Calculated properties

MgHg2 (space group C2/m), (001) surface plane, d_slab = 20.3 Å by DFT-PBEsol => average nearest-neighbour interatomic distance 2.929 angstrom, slab thickness d between the centres of the outermost atoms 18.85 angstrom, shortest interatomic contact 2.866 angstrom
HfSnS2Se2 (space group Pm), freestanding sheet, 2 monolayers by PBE+D3(BJ) => average nearest-neighbour interatomic distance 2.582 angstrom, thickness t measured between outermost atomic centres 9.101 angstrom, mean spacing of neighbouring layers 6.003 angstrom
Heusler LuCu2In (space group Fm-3m), (110) surface plane, d_slab = 7.0 Å by DFT-PBE => average nearest-neighbour interatomic distance 2.796 angstrom, slab thickness d between the centres of the outermost atoms 4.736 angstrom, shortest interatomic contact 2.788 angstrom
WMo3 (space group Cmme), (110) surface plane, d_slab = 6.5 Å by DFT-PBE => average nearest-neighbour interatomic distance 2.610 angstrom, slab thickness d between the centres of the outermost atoms 4.885 angstrom, shortest interatomic contact 2.566 angstrom